| Formula | Case | Method | Remark | Log10 of an upper bound on the rate constant in cm³ molecule⁻¹ s⁻¹ (100 °C, high-pressure limit) | Log10 of an upper bound on the rate constant in cm³ molecule⁻¹ s⁻¹ (200 °C, high-pressure limit) | Log10 of an upper bound on the rate constant in cm³ molecule⁻¹ s⁻¹ (300 °C, high-pressure limit) | Log10 of an upper bound on the rate constant in cm³ molecule⁻¹ s⁻¹ (400 °C, high-pressure limit) |
|---|---|---|---|---|---|---|---|
| gas-phase reaction Al(OH)2F + H2O → Al(OH)3 + HF | - | collision-limit rate theory on ωB97M-V//ωB97X-D3(BJ) | this method missed its lab check on rates; no saddle was found, and the real rate may be far lower | -16.4 | -15.0 | -14.1 | -13.4 |
| gas-phase ligand exchange between TiH3Br and BH3 to form TiH4 and BH2Br | - | collision-limit rate theory on PW6B95-D3(BJ)//ωB97X-D3(BJ) | not checked against measurements; no saddle was found, and the real rate may be far lower; the pair may be trapped as a complex | -26.7 | -23.0 | -20.6 | -18.9 |
| gas-phase ligand exchange between Ti(CH3)3I and Al(CH3)3 to form Ti(CH3)4 and Al(CH3)2I | - | collision-limit rate theory on ωB97M-V//ωB97X-D3(BJ) | not checked against measurements; no saddle was found, and the real rate may be far lower | -13.2 | -12.3 | -11.8 | -11.4 |
| gas-phase ligand exchange between TaH2(CH3O)3 and BH3 to form TaH3(CH3O)2 and BH2OCH3 | - | collision-limit rate theory on ωB97M-V//ωB97X-D3(BJ) | not checked against measurements; no saddle was found, and the real rate may be far lower; the pair may be trapped as a complex | -9.2 | -9.2 | -9.1 | -9.1 |
| gas-phase ligand exchange between MoH3Cl2 and BH3 to form MoH4Cl and BH2Cl | - | collision-limit rate theory on CCSD(T)//ωB97X-D3(BJ) | not checked against measurements; no saddle was found, and the real rate may be far lower; the pair may lose H2 instead | -17.1 | -15.3 | -14.0 | -13.2 |
| gas-phase ligand exchange between AlF3 and Ga(CH3)3 to form Al(CH3)F2 and Ga(CH3)2F | - | collision-limit rate theory on PW6B95-D3(BJ)//ωB97X-D3(BJ) | not checked against measurements; no saddle was found, and the real rate may be far lower; the pair may be trapped as a complex | -12.4 | -11.5 | -10.9 | -10.5 |
| the gas-phase insertion CuCl + SiHCl → Cu(SiHCl2) | - | collision theory for hard spheres 5 Å across | not checked against measurements; no saddle was found, and the real rate may be far lower; may be far slower at low pressure | -9.5 | -9.4 | -9.4 | -9.3 |
| gas-phase reaction Sc(OH)2Cl + H2O → Sc(OH)3 + HCl | - | collision-limit rate theory on PW6B95-D3(BJ)//ωB97X-D3(BJ) | the same calculation in ωB97M-V missed its lab check on rates; no saddle was found, and the real rate may be far lower; a structure keeps a stray imaginary mode | -16.6 | -15.0 | -14.0 | -13.3 |
| protolytic ligand exchange Ir(Me-amd)(CO)2 + HI → IrI(CO)2 + HMe-amd in the gas phase | HMe-amd: N,N'-dimethylacetamidine, Me-amd: N,N'-dimethylacetamidinate | collision-limit rate theory on PBE0-D3(BJ)//ωB97X-D3(BJ) | the same calculation in ωB97M-V missed its lab check on rates; no saddle was found, and the real rate may be far lower; the pair may be trapped as a complex; a second search found a slower path, over a saddle | -13.0 | -11.6 | -10.7 | -10.1 |
| gas-phase ligand exchange between Sn(C2H5)Cl and Zn(C2H5)2 to form Sn(C2H5)2 and Zn(C2H5)Cl | - | collision-limit rate theory on CCSD(T)//ωB97X-D3(BJ) | not checked against measurements; no saddle was found, and the real rate may be far lower | -10.0 | -10.1 | -10.1 | -10.1 |
| the gas-phase protolysis MoH(O)2I + H2 → MoH2(O)2 + HI | - | collision-limit rate theory on ωB97M-V//ωB97X-D3(BJ) | this method missed its lab check on rates; no saddle was found, and the real rate may be far lower | -26.6 | -22.8 | -20.3 | -18.6 |
| gas-phase reaction Hf(NH2)2I2 + NH3 → Hf(NH2)3I + HI | - | collision-limit rate theory on PBE0-D3(BJ)//ωB97X-D3(BJ) | the same calculation in ωB97M-V missed its lab check on rates; no saddle was found, and the real rate may be far lower; a second search found a slower path, over a saddle | -21.2 | -18.7 | -16.9 | -15.7 |
| gas-phase ligand exchange between TiH3F and BH3 to form TiH4 and BH2F | - | collision-limit rate theory on r2SCAN-D4//ωB97X-D3(BJ) | not checked against measurements; no saddle was found, and the real rate may be far lower; the pair may be trapped as a complex | -23.9 | -20.8 | -18.7 | -17.3 |
| gas-phase ligand exchange between ScHBr2 and BH3 to form ScH2Br and BH2Br | - | collision-limit rate theory on PW6B95-D3(BJ)//ωB97X-D3(BJ) | not checked against measurements; no saddle was found, and the real rate may be far lower; the pair may be trapped as a complex | -28.3 | -24.0 | -21.3 | -19.3 |